Computed values

| crystal | system | method | remark | result |
|---|---|---|---|---|
| bare Mo(110) slab | reaction Mo(PhEt)2 → C16H19Mo* + H* (by C-H scission; Mo(PhEt)2 = bis(ethylbenzene)molybdenum) at a full inhibitor layer of aniline (bound by aniline → C6H6N* + ½ H2; 2.6 per nm²), less one molecule per cell,, at a gas pressure of 10 Pa, in a 1.54 nm² simulation cell | transition-state theory on r2SCAN+rVV10 | not checked against measurements; a spectator ligand has slipped on or left its metal; a structure isn't fully relaxed; with estimated vibrations | lg of the reactive collision probability at the surface at 250 °C 0.0 |
| gas-phase ligand-exchange reaction MoF₆ + Al(CH₃)₂Cl → MoClF₅ + Al(CH₃)₂F | - | transition-state theory with Eckart tunneling on ωB97M-V//ωB97X-D3(BJ) | not checked against measurements | base-10 logarithm of the high-pressure-limit probability of reaction per collision at 100 °C -7.5; base-10 logarithm of the high-pressure-limit probability of reaction per collision at 200 °C -7.0; base-10 logarithm of the high-pressure-limit probability of reaction per collision at 300 °C -6.7; base-10 logarithm of the high-pressure-limit probability of reaction per collision at 400 °C -6.5 |
| bare W(110) slab | reaction Mo(MeCp)(CO)2(NO) → O* + C8H7MoNO2* (Mo(MeCp)(CO)2(NO) = dicarbonyl(methylcyclopentadienyl)(nitrosyl)molybdenum) at a full inhibitor layer of butanethiol (bound by BuSH → C4H9* + S* + ½ H2; 2.7 per nm²), less one molecule per cell,, at a gas pressure of 10 Pa, in a 1.48 nm² simulation cell | transition-state theory on optB88-vdW//r2SCAN+rVV10 | not checked against measurements; an upper limit; with estimated vibrations | lg of the reactive collision probability at the surface at 250 °C 0.0 |
| Ru(0001), with a quarter layer of O in hcp hollows (2×2) | reaction MoO2Cl2 → MoO2Cl* + Cl*, 1.01 nm² cell, gas at 10 Pa | transition-state theory on r2SCAN+rVV10 | this method missed its lab check on sticking probabilities; an upper limit; no saddle was found | lg of the reactive collision probability at the surface at 250 °C 0.0 |
| silyl-transfer reaction Rh(CH₂CHCH₂)(CO)₂ + Si₂H₆ → Rh(SiH₃)(CO)₂ + SiH₃CH₂CHCH₂ in the gas phase | - | transition-state theory with Eckart tunneling on ωB97M-V//ωB97X-D3(BJ) | not checked against measurements | base-10 logarithm of the high-pressure-limit probability of reaction per collision at 100 °C -9.9; base-10 logarithm of the high-pressure-limit probability of reaction per collision at 200 °C -9.0; base-10 logarithm of the high-pressure-limit probability of reaction per collision at 300 °C -8.4; base-10 logarithm of the high-pressure-limit probability of reaction per collision at 400 °C -8.0 |
| gas-phase ligand exchange Cu(iPr-amd) + SiH3N(CH3)2 → Cu(N(CH3)2) + SiH3N(C(CH3)(NCH(CH3)2))(CH(CH3)2) | iPr-amd: N,N'-diisopropylacetamidinate | transition-state theory with Eckart tunneling on ωB97M-V//ωB97X-D3(BJ) | not checked against measurements; in ωB97M-V at 300 °C it's limited by the products' separation, so only an upper bound; overstated, as the saddle lies below the reactants | base-10 logarithm of the high-pressure-limit probability of reaction per collision at 100 °C -12.3; base-10 logarithm of the high-pressure-limit probability of reaction per collision at 200 °C -9.8; base-10 logarithm of the high-pressure-limit probability of reaction per collision at 300 °C -8.1; base-10 logarithm of the high-pressure-limit probability of reaction per collision at 400 °C -7.0 |
| clean (100) surface of TiN | reaction C4H12NSi* + H2O → C4H13NOSi + H* at a full inhibitor layer of bis(dimethylamino)dimethylsilane (bound by SiMe2(NMe2)2 → SiC4H12N* + C2H6N*; 1.1 per nm²), at a gas pressure of 10 Pa, in a 1.78 nm² simulation cell | transition-state theory on r2SCAN+rVV10 | this method missed its lab check on layers' densities and losses; from a constrained structure, not a true saddle; its electronic state is in doubt; with estimated vibrations | lg of the reactive collision probability at the surface at 250 °C -19.4 |
| amorphous InGaZnO₄ surface with an OH density of 6.9 nm⁻² | reaction O-H* + Ru(EtCp)2 → O-Ru(EtCp)* + EtCpH (Ru(EtCp)2 = bis(ethylcyclopentadienyl)ruthenium) at a full inhibitor layer of (dimethylamino)trimethylsilane (bound by SiMe3(NMe2) + H* → SiC3H9* + C2H7N; 3.4 per nm²), at a gas pressure of 10 Pa, in a 1.16 nm² simulation cell | transition-state theory on optB88-vdW//r2SCAN+rVV10 | not checked against measurements; from a constrained structure, not a true saddle; one patch of a glass that a learned potential made; the slab has a lower form; with estimated vibrations | lg of the reactive collision probability at the surface at 250 °C -46.3 |
| AlN(0001) surface terminated by NH₂ on three quarters of the top Al and by NH₃ on the remaining quarter | reaction N-H* + MoO2(acac)2 → N-MoO2(acac)* + Hacac (MoO2(acac)2 = bis(acetylacetonato)dioxomolybdenum), at a gas pressure of 10 Pa, in a 1.00 nm² simulation cell | transition-state theory on ωB97M-V//r2SCAN+rVV10 | r2SCAN+rVV10 missed its lab check on sticking probabilities; a higher saddle may lie on the way; an unconfirmed saddle; an upper limit; from a constrained structure, not a true saddle; the polar slab has an unscreened field | lg of the reactive collision probability at the surface at 250 °C -15.9 |
| methylated a-SiO₂ (SiOCH model) with 2.8 Si-CH₃ and 1.4 OH per nm² | reaction O-H* + Ru(EtCp)(NC4H4) → O-Ru(EtCp)* + pyrrole (Ru(EtCp)(NC4H4) = (ethylcyclopentadienyl)(pyrrolyl)ruthenium) at a full inhibitor layer of acetic acid (bound by AcOH + OH* → C2H3O2* + H2O; 0.7 per nm²), at a gas pressure of 10 Pa, in a 1.45 nm² simulation cell | transition-state theory on rev-vdW-DF2//r2SCAN+rVV10 | not checked against measurements; no saddle was found; one patch of a glass that a learned potential made; the products lie above the transition state; the slab may have a lower form; with estimated vibrations | lg of the reactive collision probability at the surface at 250 °C -14.9 |
| the gas-phase protolysis GeCl4 + HCOOH → GeCl3OCHO + HCl | - | transition-state theory with Eckart tunneling on ωB97M-V//ωB97X-D3(BJ) | this method missed its lab check on rates | base-10 logarithm of the high-pressure-limit probability of reaction per collision at 100 °C -15.4; base-10 logarithm of the high-pressure-limit probability of reaction per collision at 200 °C -13.2; base-10 logarithm of the high-pressure-limit probability of reaction per collision at 300 °C -11.8; base-10 logarithm of the high-pressure-limit probability of reaction per collision at 400 °C -10.7 |
| Al(CH₂)(CH₃)₂ + H₂ abstraction channel of the gas-phase H + Al(CH₃)₃ reaction | - | transition-state theory with Eckart tunneling on ωB97M-V//ωB97X-D3(BJ) | - | base-10 logarithm of the high-pressure-limit probability of reaction per collision at 100 °C -5.3; base-10 logarithm of the high-pressure-limit probability of reaction per collision at 200 °C -4.6; base-10 logarithm of the high-pressure-limit probability of reaction per collision at 300 °C -4.1; base-10 logarithm of the high-pressure-limit probability of reaction per collision at 400 °C -3.7 |
| gas-phase ligand-exchange reaction SiCl₄ + AlH(CH₃)₂ → SiHCl₃ + Al(CH₃)₂Cl | - | transition-state theory with Eckart tunneling on ωB97M-V//ωB97X-D3(BJ) | not checked against measurements; overstated, as the saddle lies below the reactants | base-10 logarithm of the high-pressure-limit probability of reaction per collision at 100 °C -5.7; base-10 logarithm of the high-pressure-limit probability of reaction per collision at 200 °C -5.6; base-10 logarithm of the high-pressure-limit probability of reaction per collision at 300 °C -5.6; base-10 logarithm of the high-pressure-limit probability of reaction per collision at 400 °C -5.6 |
| gas-phase reaction Ru(C2H5)Cp(CO)2 + SiH(NH2)3 → RuHCp(CO)2 + Si(NH2)3(CH2CH3) | second reactant: a molecular model of a hydride on nitride; surface modeled: silicon nitride | transition-state theory with Eckart tunneling on ωB97M-V//ωB97X-D3(BJ) | not checked against measurements; part of the path wasn't followed, so the barrier may be higher | base-10 logarithm of the high-pressure-limit probability of reaction per collision at 100 °C -31.1; base-10 logarithm of the high-pressure-limit probability of reaction per collision at 200 °C -25.9; base-10 logarithm of the high-pressure-limit probability of reaction per collision at 300 °C -22.5; base-10 logarithm of the high-pressure-limit probability of reaction per collision at 400 °C -20.1 |